{"compound": "Mg2AgInTe4", "space_group": "I-42m, no. 121", "system": "Si_{In} center, site fraction 1/4", "method": "OFR2", "substitution energy E_sub [eV]": 1.94}
{"compound": "dicalcium stannate", "space_group": "Pbam, no. 55", "system": "Y_{Ca} center, site fraction 1/8", "method": "PBEsol", "substitution energy E_sub [eV]": -0.19}
{"compound": "titanium(II) selenide", "space_group": "P-6m2, no. 187", "system": "I_{Se} center, site fraction 1/18", "method": "HSE06", "remark": "doubtful: it includes the strain energy of another functional's geometry", "substitution energy E_sub [eV]": 2.79}
{"compound": "UNi4In", "space_group": "F-43m", "system": "Pb substituting for In, 1 in 4", "method": "PET-OMat-S (machine-learned potential)", "substitution energy E_sub [eV]": 0.85}